formula & symmetry & case & method & remark & result \\
\hline
2H-WSe$_2$ & - & O–O complex (O$_\text{Se}$–O$_\text{Se}$), 2H polytype, at the measured lattice, charge 0, atom: W with 2 O at 2.07 Å and 4 Se at 2.53 to 2.54 Å, 2.1 Å from the defect & r²SCAN ΔSCF & such values missed their lab check, which had only other elements & W 4f binding energy shift with respect to the pristine bulk 0.55 eV; W 4f initial-state CLS vs. defect-free bulk 0.53 eV; ΔE$_B$(W 4f) due to final-state effects (vs. the pristine host) 0.02 eV \\
2H-WS2 & P63/mmc & interstitial H, 2H polytype, at the measured lattice, charge -1, atom: W with 6 S at 2.37 to 2.71 Å, 4.2 Å from the defect & HSE06 ΔSCF on r²SCAN geometries & such values missed their lab check, which had only other elements & W 4f binding energy shift with respect to the pristine bulk -1.17 eV \\